Calculated properties

## braggite (PdPt3S4), temperature: 300
DFT-r2SCAN results
lattice thermal conductivity along the most conductive direction at 300 K (BTE, r2SCAN): 28.55 W m-1 K-1
lattice contribution to the thermal conductivity at 300 K (directional average, single isotope per element, r2SCAN + BTE): 29.32 W m-1 K-1
four-phonon contribution to the total scattering rate of heat-carrying phonons at 300 K (r2SCAN): 14 %
MFP below which phonons contribute 50% of κ_lat at 300 K (r²SCAN, BTE): 166.4 nm
lattice contribution to the thermal conductivity along a at 300 K (Boltzmann transport, r2SCAN functional): 28.55 W m-1 K-1
b-axis κl at T = 300 K obtained by solving the BTE with the r²SCAN functional: 28.55 W m-1 K-1

## 2H-CuCoO2
TASK results
theoretical smallest vertical gap minus fundamental gap at the TASK level: 0.37 eV